At the B2GP-PLYP-D3(BJ)//ωB97X-D3(BJ) level, the gas-phase dissociative ionization e⁻ + Si(OSiH3) → Si⁺ + SiH3O + 2 e⁻ (remark: not checked against measurements) shows an Eth (thermochemical, 0 K) of 13.26 eV.

According to r2SCAN on r2SCAN+rVV10 geometries, an Al atom (in CH4Al; bonded to H and C, and to 2 O of the surface) of reacted AlMe (turned into CH4Al (with H from the slab, on O)) on hydroxylated α-Al2O3(0001), with 15.3 bridging OH per nm² (coverage 0.73 per nm²) (remark: other products may be lower) has a ground-state q_Bader(Al) of 2.36 e, a Q_Bader of Al (final state, incl. core-hole charge) of 2.56 e and a ΔN_Bader of the adsorbate (core-hole state minus ground state, overestimates charge transfer) of 0.29.

At the HSE06 level, a N atom occupying an O lattice site (N_O) in anatase TiO2 (#141) shows a nearest-neighbour distance dNN of N (neighbour: O), charge +5 of 1.24 Å, a magnitude of the N displacement from its lattice site for defect charge +5 of 1.20 Å, a nearest-neighbour distance dNN of N (neighbour: O), charge +4 of 1.33 Å, a magnitude of the N displacement from its lattice site for defect charge +4 of 1.18 Å, a nearest-neighbour distance dNN of N (neighbour: Ti), charge -1 of 1.87 Å and a magnitude of the N displacement from its lattice site for defect charge -1 of 0.01 Å.

According to r2SCAN+rVV10//rev-vdW-DF2, the AlCl adsorbate on the Al/Rh-terminated RhAl(110) facet (remark: the same calculation in rev-vdW-DF2 missed its lab check on binding energies) has a ΔG of adsorption at 200 °C and a pressure of 10 Pa, harmonic adsorbate model of -2.38 eV, a ΔG of adsorption at 300 °C and a pressure of 10 Pa, harmonic adsorbate model of -2.14 eV and a ΔG of adsorption at 400 °C and a pressure of 10 Pa, harmonic adsorbate model of -1.91 eV.

At the r²SCAN level, Mo on Ni's site at the antiphase boundary on (112) in NiAl (Pm-3m) (with a shift of 1/2[11-1]) shows a QTAIM charge of Mo in the site adjacent to the fault plane of -1.83 e, a nearest-neighbor distance of Mo on the site nearest the fault plane of 2.534 Å, a molybdenum Bader net charge away from the fault (bulk-like site) of -2.77 e, a nearest-neighbor distance of Mo far from the fault of 2.539 Å and a V_rel (far from the fault) of 7.9 Å3.

According to transition-state theory on r2SCAN+rVV10, the reaction Si-Si + NH3 → Si-NH2 + H-Si of one molecule with one Si-Si bond in amorphous SiOₓ with x = 1.5 (modelled as Si44O66) (at one 2.36 Å bond picked for a low product, with the attacked Si bonded to 2 O and 2 Si, and the leaving Si to 2 O and 2 Si at angles of 97°, 115° and 117° to the bond) (remark: not checked against measurements; the glass is a bond-switching model; other bonds change too; no tunnelling or back reaction) has a base-10 logarithm of the ZPE-inclusive rate prefactor in s⁻¹ at 900 °C of 13.1.

At the r2SCAN + T-matrix and Boltzmann transport level, a H atom occupying an O lattice site (H_O) in wurtzite BeO (#186) (charge state -1, off-site H (interstitial–vacancy-like), free-carrier scattering neglected, defect concentration 1×10²⁰ cm⁻³, directionally averaged) (remark: this method missed its lab check on dopants that give free carriers; the defect's scattering is probably a little low) shows a lattice thermal conductivity κL at 300 K including only the force-constant perturbation of the defect of 149 W m⁻¹ K⁻¹.

According to CCSD(T)//ωB97X-D3(BJ), the gas-phase dissociative electron attachment e⁻ + NiCp → Ni⁻ + Cp (remark: not checked against measurements) has an Eth (thermochemical, 0 K) of 2.09 eV.

According to PBE0-D3(BJ), the gas-phase reaction Si(NMe2)3(StBu) → Si(NMe2)3(SH) + Me2C=CH2 has an absolute wavenumber of the transition state's imaginary normal mode of 990 1/cm, a C-H distance of the breaking bond at the TS of 1.199 Å, a S-C distance of the breaking bond at the TS of 2.920 Å and a d(S-H) of the forming bond in the transition state of 1.987 Å.

According to r²SCAN, an O atom (bonded to 3 In and 1 Zn; 2.97 Å from the defect) at an O vacancy (charge +2; the missing O was bonded to 3 In; nearest metals In at 2.2 Å, In at 2.4 Å, In at 2.6 Å, In at 3.2 Å and Zn at 3.3 Å) in amorphous InZnO_x (In/Zn = 2/1) (remark: such values missed their lab check; a learned potential made the glass) has a C_Q (e²qQ/h) of ¹⁷O of -2.31 MHz and an EFG asymmetry parameter η of 0.69.

According to transition-state theory on rev-vdW-DF2//r2SCAN+rVV10, bis(ethylcyclopentadienyl)ruthenium adsorbed on a full inhibitor layer of 2,2,6,6-tetramethyl-3,5-heptanedione (enol) (bound by Hthd + OH* → C11H19O2* + H2O; 1.4 per nm²) on amorphous SiO2 surface with an OH density of 4.1 nm⁻² (1.45 nm² surface unit cell, gas-phase pressure of 10 Pa) (remark: not checked against measurements; one patch of a glass that a learned potential made; the reference layer relaxed to a lower form; the slab has a lower form; with estimated vibrations) has a log10(equilibrium coverage) of the molecularly adsorbed species at 250 °C, as a fraction of sites and with reactions neglected of -7.9.

According to PBEsol + dilute-defect thermodynamics, a Mo-on-Si antisite defect (Mo_Si) in Mo3Si (#223) (remark: not checked against measurements) has an effective energy of formation of the defect at low temperature, stoichiometric crystal of 1.86 eV.

At the rev-vdW-DF2 level, the dissociation of adsorbed WO into adsorbed W and O on W(110) (remark: this method missed its lab check) shows a transition-state energy relative to the adsorbed reactant of 0.79 eV.

According to rev-vdW-DF2, one Fe atom on free-standing pristine monolayer 1H-TaS2 (where it lands, in a periodic sheet of 48 atoms) has a work function of the face carrying the atom of 5.72 eV.

At the HISS level, nitrogen substituting for oxygen in amorphous InGaZnO4 (O site, original bond lengths Ga–O 1.85 Å, Zn–O 2.05 Å, In–O 2.16 and 2.55 Å) (remark: a learned potential made the glass; not checked against measurements, and a related check on crystals missed; one site in one model) shows a (-/+) level's depth below the conduction band minimum of 1.25 eV and a (-/+) level relative to the valence band maximum of 2.02 eV.

According to PBE0-D3(BJ)//ωB97X-D3(BJ), gaseous Mg(SH) (name: (sulfanyl)magnesium) (remark: not checked against measurements) has an IP_vert of 7.39 eV, an adiabatic ionisation potential (AIP) of 7.37 eV, an electron affinity at the fixed neutral geometry of 1.25 eV, an adiabatic EA of 1.36 eV and a first VDE of the corresponding monoanion of 1.42 eV.

At the HSE06 level, the vacancy-vacancy pair (V_N–V_Si) in β-Si3N4 (#176) (charge +1, spin 1, on the N site with 3 Si at a mean 1.73 Å, about C1 symmetry, nucleus: Si with 4 N at 1.69 to 1.74 Å, 1.69 Å from the atom with the most spin) (remark: the isotropic part lacks core polarization) shows a Si-29 contact hyperfine constant of 12.3 MHz and an anisotropic ²⁹Si hyperfine constant b (A∥ = a + 2b) of -1.38 MHz.

According to PBEsol, a cluster of 3 Cu atoms on Mo(110) precovered with 0.5 ML of O at threefold sites in a (2×1) pattern (most favorable adsorption geometry found, cluster unreacted with the surface) (remark: the same calculation in r2SCAN+rVV10 missed its lab check) has a binding energy per atom relative to isolated adatoms (positive = bound) of 0.28 eV, an excess energy per atom relative to the bulk metal of 0.79 eV and a per-atom atomization energy of the supported cluster, to free atoms and the bare surface of 3.29 eV.

According to HISS, a Ta atom occupying a Hf lattice site (Ta_Hf) in polar orthorhombic HfO2 (#29) (N↑ − N↓ equivalent to 2 μB at q = -1 and 1 μB at q = -2) (remark: one charge is never the lowest (negative U); from an extrapolated curve; such barriers missed their lab check, and real ones can be far lower) has a ΔEb for electron capture, q = -1 (classical, from potential energy curves along the configuration coordinate) of 0.31 eV and an Eb (Marcus), electron capture, q = -1 of 0.17 eV.

At the B2GP-PLYP-D3(BJ)//ωB97X-D3(BJ) level, gaseous IrFCl (name: chlorofluoroiridium) (remark: not checked against measurements) shows an IP_vert of 10.20 eV, an adiabatic ionisation potential (AIP) of 10.16 eV, an electron affinity at the fixed neutral geometry of 2.75 eV, an adiabatic EA of 2.84 eV and a first VDE of the corresponding monoanion of 2.96 eV.

At the HSE06 level, defect complex V_O + 2 H near the heterointerface of an amorphous Al2O3 film on amorphous InGaZnO4 (distance from interface 1 into the amorphous Al2O3: 2.0 Å) (remark: one site in one model; the passivant doesn't stay bonded at the defect; its depth differs with its charge) shows a net spin polarization N↑ − N↓ in charge state +4 of 0.00 Bohr magnetons.

According to HSE06-D3(BJ)//r2SCAN+rVV10, the reaction CH3* + H* → CH4(g) (recombinative desorption) at two neighbouring top atoms (N-CH3 and N-H) on otherwise H-covered GaN(000-1) (H on three top atoms in four, 1.05 nm² cell) (remark: not checked against measurements; its electronic state is in doubt) has a ΔEr to the adsorbed product state, prior to desorption of 3.84 eV and a ΔE_des of the gaseous product of 0.22 eV.

According to HSE06 (partly with r2SCAN force constants) + T-matrix and Boltzmann transport, interstitial Al in MgO (Fm-3m) (charge +3, no free-carrier scattering, 1e20 defects/cm³) (remark: the same calculation in r2SCAN missed its lab check on dopants that give free carriers; the defect's scattering is probably a little low) has a lattice thermal conductivity at 300 K with a boundary scattering length of 20 nm of 13.4 W m⁻¹ K⁻¹, a lattice thermal conductivity at 300 K with a boundary scattering length of 100 nm of 18.9 W m⁻¹ K⁻¹ and a lattice thermal conductivity at 300 K with a boundary scattering length of 1000 nm of 24.3 W m⁻¹ K⁻¹.

At the B2GP-PLYP-D3(BJ)//ωB97X-D3(BJ) level, the dissociative (e,2e) reaction of gas-phase COBr2 leading to neutral CBr2 and the O⁺ ion (remark: not checked against measurements) shows an Eth (thermochemical, 0 K) of 20.93 eV.